Simulation summary

Compound, System, Method, Remark, D(0 K) [eV]
gas-phase dissociation CH2=CF⁺ → C2HF + H⁺, parent molecule: 1-fluorovinyl radical, ωB97M-V//ωB97X-D3(BJ), not checked against measurements, 6.97
gas-phase dissociation SiMe3(StBu)⁻ (in loosely held pieces) → SiMe2(StBu) + CH3⁻, -, ωB97M-V//ωB97X-D3(BJ), not checked against measurements, 3.90
gas-phase dissociation SeH(OMe)⁻ → SeH + OCH3⁻, -, ωB97M-V//ωB97X-D3(BJ), not checked against measurements, 1.14
gas-phase dissociation Ru(allyl)I⁺ → RuI + allyl⁺, -, ωB97M-V//ωB97X-D3(BJ), "not checked against measurements; unsure, as CCSD(T) disagrees; a ground state's spin is unsure", 3.12